First-principles data

- tetragonal intermetallic WMo8 (I4/mmm), V_Mo (q = 0) defect (next to 6 Mo and 2 W), 27-atom simulation cell: LDA (remark: doubtful) D(E) averaged from about 0.4 eV below to about 0.4 eV above EF 0.696 states/eV per atom
- HfZr3C2 (P-3m1), Ta substituting for Hf, 16.7% Ta: MS-B86bl D(E) averaged from about 0.4 eV below to about 0.4 eV above EF 0.762 states/eV per atom
- cubic intermetallic Ti6Ir7Al16 (Fm-3m): optB88-vdW D(E) averaged from about 0.4 eV below to about 0.4 eV above EF 0.548 states/eV per atom
- triclinic Mg4ZnSTeSe3 (P1): r2SCAN+rVV10 mixing energy relative to Mg4ZnSSe4 and Mg4ZnSTe4 in the P1 structure 15.42 meV atom⁻¹
- anti-CdI2-type Ti2O, Al_Ti defect, substituted fraction x = 1/18: PBEsol+DMFT maximum PM-phase persistent d-shell moment 0.108 Bohr magnetons, max. instantaneous d moment 1.584 Bohr magnetons
- triclinic Ti2Nb8Ge3Si3 (P1), H_i (q = 0) defect, 32-atom supercell, referenced to the pure elements: r2SCAN+D3(BJ)-ATM+SOC (remark: doubtful: it includes the strain energy of another functional's geometry) defect formation energy -0.36 eV
- Sc4Ge2O (I4/mmm), (100) surface, 4.1 Å film: HSE06 work function Φ 3.03 eV
- FePt (C2/m), (100) surface, 8.6 Å film: MEAM (force field) surface formation energy 2.34 J/m^2
- Sr4CaO5 (I4/m), Cu substituting for Ca, 1 in 4: HSE06 (remark: doubtful: it includes the strain energy of another functional's geometry) substitution energy E_sub 5.70 eV
- orthorhombic Ti2WCo3Ge3 (titanium tungsten cobalt germanide) (Amm2): HSEsol net magnetic moment μ 0.34 μ_B/atom
- monoclinic Mg2Cr2O7 (magnesium chromium oxide) (C2/m), (110) surface, 4.9-Å-thick slab: LDA+U+SOC largest single-site spin moment (m_max) 1.010 Bohr magnetons, magnitude of the largest atomic orbital magnetic moment 0.032 Bohr magnetons
- monoclinic VTeI (P2_1/m), isolated sheet, layer count 1: LDA ionization energy 4.92 eV